a search for other structures (r²SCAN+rVV10, from learned potentials' guesses) predicts that Ru2ZnTe5 (Imm2, #44) has a height above the crystal of the lowest other structure that a search finds of -21 meV per atom.